Simulation summary

Within r2SCAN, HfTi$_4$Cu [#123] is found to have a modulus of the copper nuclear quadrupole coupling e²Qq/h of 21.5 MHz and a Cu NQR frequency ν$_{NQR}$ (highest line) of 10.8 MHz. Within r²SCAN+U, K$_2$Cu(SO$_4$)Cl$_2$ [#62] is found to have a modulus of the sulfur nuclear quadrupole coupling e²Qq/h of 3.67 MHz and a S NQR frequency ν$_{NQR}$ (highest line) of 2.03 MHz. monoclinic ThCs<sub>2</sub>Br<sub>4</sub>Cl<sub>2</sub> [C2/m, No. 12] was studied in r²SCAN+rVV10, where its modulus of the thorium nuclear quadrupole coupling e²Qq/h equals 1126 MHz, its Th NQR frequency ν$_{NQR}$ (highest line) equals 328 MHz, its V$_{zz}$ at the Br nucleus equals 6.19 ×10²¹ V/m², its Br-site field-gradient asymmetry parameter equals 0.58, its modulus of the bromine nuclear quadrupole coupling e²Qq/h equals 46.2 MHz and its Br NQR frequency ν$_{NQR}$ (highest line) equals 24.4 MHz. ThRuAsN [#129] was studied in r2SCAN, where its modulus of the ruthenium nuclear quadrupole coupling e²Qq/h equals 48.7 MHz, its Ru NQR frequency ν$_{NQR}$ (highest line) equals 14.6 MHz, its V$_{zz}$ at the As nucleus equals -4.92 ×10²¹ V/m², its As-site field-gradient asymmetry parameter equals 0.00, its modulus of the arsenic nuclear quadrupole coupling e²Qq/h equals 37.0 MHz and its As NQR frequency ν$_{NQR}$ (highest line) equals 18.5 MHz.